Computed values

amorphous Al2O3 with a surface OH density of 7.2 nm⁻², C atom (in C2H6ClSi; bonded to 3 H and Si; one of 2 alike) of reacted SiMe2Cl2 (split into C2H6ClSi (on O) and Cl (with no bond to the surface)), coverage 0.90 per nm²; r²SCAN on r²SCAN+rVV10 geometries (remark: one small patch, and a learned potential made the glass; the surface is metastable, as it has a lower form; other products may be lower); Bader charge of C (ground state): -0.83 e; Bader charge of C (with the core hole, counting its charge): -1.42 e; adsorbate's gain of Bader electrons with the core hole (which overstates the charge transfer): 0.08; range of the initial-state C 1s shifts over the like atoms (highest less lowest): 0.32 eV
bare (010) surface of NiSi (space group Pnma, b < a and b < c), C atom (bonded to 3 H and S) of intact adsorbed MeSH, coverage 0.89 per nm²; r²SCAN on r²SCAN+rVV10 geometries (remark: the thin slab distorts; the surface is metastable, as it has a lower form; at best metastable, as a reacted form is lower); Bader charge of C (ground state): -0.19 e; Bader charge of C (with the core hole, counting its charge): -1.12 e; adsorbate's gain of Bader electrons with the core hole (which overstates the charge transfer): 0.51
bare W(110), C atom (in C6H17N3Si; bonded to 2 H and N, and to 3 W of the surface) of reacted SiH(NMe2)3 (split into C6H18N3Si (on W) and H (on W)), coverage 0.88 per nm²; r²SCAN on r²SCAN+rVV10 geometries (remark: other products may be lower); Bader charge of C (ground state): -0.13 e; Bader charge of C (with the core hole, counting its charge): -0.89 e; adsorbate's gain of Bader electrons with the core hole (which overstates the charge transfer): 0.71
4H-carborundum, (F_C + C_Si) complex, 4H polytype, charge +3, on the Si site with 4 C at 1.88 to 1.89 Å and the C site with 4 Si at 1.88 to 1.90 Å; r2SCAN meta-GGA; Bader charge of C (one atom 1.3 Å from the defect's centre): 0.01 e; Bader charge of C (one atom 2.0 Å from the defect's centre): -1.81 e; Bader charge of C (mean over 2 atoms 2.1 Å from the defect's centre): -1.78 e; Bader charge of Si (mean over 2 atoms 2.6 Å from the defect's centre): 2.77 e; Bader charge of Si (one atom 2.8 Å from the defect's centre): 2.67 e; Bader charge of C (mean over 4 atoms 3.2 Å from the defect's centre): -2.71 e
OH-terminated m-ZrO2(-111) (4.5 bridging OH nm⁻²), C atom (in C5HF6O2; bonded to H and 2 C) of reacted hexafluoroacetylacetone (enol) (split into C5HF6O2 (on Zr) and H (on O)), coverage 0.75 per nm²; r²SCAN on r²SCAN+rVV10 geometries (remark: other products may be lower); Bader charge of C (ground state): -0.04 e; Bader charge of C (with the core hole, counting its charge): -1.23 e; adsorbate's gain of Bader electrons with the core hole (which overstates the charge transfer): 0.16
bare monoclinic HfO2(-111), C atom (bonded to 3 H and C; 1.9 Å above the adsorbate-free surface's top heavy atom; one of 2 alike) of intact adsorbed AlEt3, coverage 0.76 per nm²; r²SCAN on r²SCAN+rVV10 geometries; Bader charge of C (ground state): 0.03 e; Bader charge of C (with the core hole, counting its charge): -1.08 e; adsorbate's gain of Bader electrons with the core hole (which overstates the charge transfer): 0.10; range of the initial-state C 1s shifts over the like atoms (highest less lowest): 0.30 eV
bare Cu(111), C atom (bonded to 3 H and C) of intact adsorbed BuSH, coverage 1.14 per nm²; r²SCAN on r²SCAN+rVV10 geometries (remark: the hole is probably overscreened in this small cell); Bader charge of C (with the core hole, counting its charge): -1.12 e; adsorbate's gain of Bader electrons with the core hole (which overstates the charge transfer): 0.36
adsorbate-free Mo(110), C atom (bonded to H, 2 C and Mo, and to 2 Mo of the surface) of intact adsorbed Mo(C6H6)2, coverage 0.89 per nm²; r²SCAN on r²SCAN+rVV10 geometries (remark: partly dissociated, with a bond stretched by over 18%; at best metastable, as a reacted form is lower); Bader charge of C (ground state): -0.31 e; Bader charge of C (with the core hole, counting its charge): -1.16 e; adsorbate's gain of Bader electrons with the core hole (which overstates the charge transfer): 0.87
dried amorphous SiO2, with strained, exposed Si and 1.4 free OH per nm², C atom (bonded to H and 2 C; one of 4 alike) of intact adsorbed benzotriazole, coverage 0.69 per nm²; r²SCAN on r²SCAN+rVV10 geometries (remark: one small patch, and a learned potential made the glass; the surface is metastable, as it has a lower form); Bader charge of C (ground state): 0.10 e; Bader charge of C (with the core hole, counting its charge): -1.20 e; adsorbate's gain of Bader electrons with the core hole (which overstates the charge transfer): 0.08; range of the initial-state C 1s shifts over the like atoms (highest less lowest): 0.55 eV
Ge(100)-(2×1) with the dangling bond of every dimer atom saturated by one H, C atom (in C3H9Si; bonded to 3 H and Si; one of 3 alike) of the adsorbed product of the step Ge-H* + SiMe3(NMe2) → Ge-SiMe3* + HNMe2, coverage 0.78 per nm²; r²SCAN on r²SCAN+rVV10 geometries (remark: the product may have lower forms); Bader charge of C (ground state): -0.74 e; Bader charge of C (with the core hole, counting its charge): -1.42 e; adsorbate's gain of Bader electrons with the core hole (which overstates the charge transfer): 0.37; range of the initial-state C 1s shifts over the like atoms (highest less lowest): 0.08 eV
bare CoSi2(111) slab whose topmost trilayer is Si–Co–Si, C atom (bonded to H, 2 C and Mg; one of 3 alike) of intact adsorbed MgCp2, coverage 0.91 per nm²; r²SCAN on r²SCAN+rVV10 geometries (remark: partly dissociated, with a bond stretched by over 18%); Bader charge of C (ground state): -0.12 e; Bader charge of C (with the core hole, counting its charge): -1.32 e; adsorbate's gain of Bader electrons with the core hole (which overstates the charge transfer): 0.65; range of the initial-state C 1s shifts over the like atoms (highest less lowest): 0.27 eV
bare cubic TaN(100), distorted, C atom (bonded to H and 2 C, and to Ta of the surface; C-C 1.44 to 1.52 Å, C-surface Ta 2.37 Å; one of 4 alike) of intact adsorbed aniline, coverage 0.65 per nm²; r²SCAN on r²SCAN+rVV10 geometries (remark: the thin slab distorts; the surface is metastable, as it has a lower form); Bader charge of C (ground state): -0.16 e; Bader charge of C (with the core hole, counting its charge): -1.16 e; adsorbate's gain of Bader electrons with the core hole (which overstates the charge transfer): 0.68; range of the initial-state C 1s shifts over the like atoms (highest less lowest): 0.25 eV